DFT (r2SCAN) gives the (210) face of orthorhombic GaAuCa [Pnma, No. 62] a surface energy σ of 0.92 J m-2.
DFT (r2SCAN) gives the (201) face of L10 AuAg a surface energy σ of 1.01 J m-2.
DFT (r2SCAN) predicts that the (110) face of monoclinic Sn₂Mg₂Sb₃N [C2, No. 5] has a surface energy σ of 0.50 J m-2.
DFT (r2SCAN) gives the (102) surface of LaCuOSe [P4/nmm] a surface energy σ of 0.60 J m-2.
r²SCAN+rVV10 predicts that the (011̄3) face of trigonal AlGaN₂ [P3m1, No. 156] has a surface energy σ of 2.94 J m-2.
DFT (r2SCAN) predicts that the (011̄2) face of trigonal Ca₆N₃ClF₂ [P3̄m1, No. 164] has a surface energy σ of 0.87 J m-2.
DFT (r2SCAN) gives the (111) surface of Zr3Ga5 [Cmcm] a surface energy σ of 1.40 J m-2.
DFT (r2SCAN) predicts that the (211) face of cubic Zn₈TeSe₇ [F4̄3m, No. 216] (remark: may be polar) has a surface energy σ of 0.69 J m-2.
DFT (r2SCAN) predicts that the (101̄7) face of rhombohedral Y₄Ba₃O₉ [R32, No. 155] has a surface energy σ of 1.03 J m-2.
DFT (r2SCAN) predicts that the (111) surface of Ta3Al2C [P4132] has a surface energy σ of 2.61 J m-2.
DFT (r2SCAN) predicts that the (113) face of tetragonal CuZrSi₂ [P4/nmm, No. 129] has a surface energy σ of 1.64 J m-2.
r²SCAN+rVV10 gives the (101̄0) face of hexagonal In₂SrP₂ [P6₃/mmc, No. 194] a surface energy σ of 0.84 J m-2.
DFT (r2SCAN) gives the (112) face of tetragonal Cu₂YGe₂ [I4/mmm, No. 139] a surface energy σ of 1.28 J m-2.
DFT (r2SCAN) gives the (130) face of tetragonal HfY₄N₅ [I4, No. 79] a surface energy σ of 1.23 J m-2.
r²SCAN+rVV10 predicts that the (111̄) face of monoclinic CuGe₂As₃ [Cc, No. 9] has a surface energy σ of 0.86 J m-2.
DFT (r2SCAN) predicts that the (110) face of cubic pyrochlore calcium pyroniobate has a surface energy σ of 1.43 J m-2.
DFT (r2SCAN) predicts that the (112̄2) face of hexagonal V₂Ti₃Ge₃ [P6₃/mcm, No. 193] has a surface energy σ of 2.04 J m-2.
DFT (r2SCAN) gives the (310) face of monoclinic Mo₅Ti [C2/m, No. 12] a surface energy σ of 2.91 J m-2.
DFT (r2SCAN) gives the (111) face of tetragonal CuThAs₂ [P4/nmm, No. 129] a surface energy σ of 0.98 J m-2.
DFT (r2SCAN) gives the (102) surface of Fe8Co2Ga [C2/m] a surface energy σ of 2.39 J m-2.
As measured, GaP (zinc-blende, F-43m) has a surface energy of 1.9 J/m² ((110) face). r²SCAN+rVV10 predicts that the (311) face of gallium(III) phosphide (GaP) (remark: may be polar) has a surface energy σ of 1.29 J m-2.
DFT (r2SCAN) predicts that the (017) face of orthorhombic Ga₈La₃ [Immm, No. 71] has a surface energy σ of 0.96 J m-2.
DFT (r2SCAN) gives the (001) surface of KBaHg6 [Amm2] a surface energy σ of 0.34 J m-2.
DFT (r2SCAN) gives the (110) face of monoclinic W₄Ti [C2/m, No. 12] a surface energy σ of 3.47 J m-2.
DFT (r2SCAN) gives the (111) face of orthorhombic AgEuCaSi₃ [Fmmm, No. 69] a surface energy σ of 0.90 J m-2.
DFT (r2SCAN) gives the (103) face of tetragonal ZnMgSe₂ [I4̄2d, No. 122] a surface energy σ of 0.59 J m-2.
r²SCAN+rVV10 predicts that the (100) face of chalcopyrite BeSiAs₂ has a surface energy σ of 1.26 J m-2.
DFT (r2SCAN) predicts that the (010) surface of Cu2CdIn2Se5 [Cm] has a surface energy σ of 0.45 J m-2.
DFT (r2SCAN) gives the (011̄8) face of rhombohedral Nb₂TiC₂ [R3̄m, No. 166] a surface energy σ of 2.45 J m-2.
DFT (r2SCAN) gives the (101̄1) face of hexagonal GaHf₄C₂ [P6₃/mmc, No. 194] a surface energy σ of 2.15 J m-2.
DFT (r2SCAN) gives the (0001) face of rhombohedral Ni₁₆MgY₂ [R3m, No. 160] a surface energy σ of 2.01 J m-2.
DFT (r2SCAN) predicts that the (101) face of tetragonal BiPr₂O₂ [I4/mmm, No. 139] has a surface energy σ of 0.76 J m-2.